At the r²SCAN level, the (10$\bar{1}$0) face of wurtzite CdO (thickness t = 6.3 Å) shows a VBM depth below vacuum of 6.06 eV.